Simulation summary

r²SCAN gives the yttrium copper sulfide Y3CuS2 (space group Immm, no. 71) an average net Bader charge per Y atom of 1.70 e, an average net Bader charge per Cu atom of -1.82 e and an average net Bader charge per S atom of -1.64 e.

r²SCAN predicts that intermetallic TaZn8 (space group I4/mmm, no. 139) has a density of electronic states at ε_F of 0.40 per eV per atom.

r²SCAN gives intermetallic Sc2FePd9 (space group P4/mmm, no. 123) an average Bader volume per Sc atom of 9.8 Å3, an average Bader volume per Fe atom of 11.0 Å3 and an average Bader volume per Pd atom of 16.9 Å3.

r²SCAN gives Rh5Zn2GaB2 (space group P4/mbm) a real permittivity ε′ at 633 nm of 2.3 and an imaginary dielectric function ε_2(633 nm) of 16.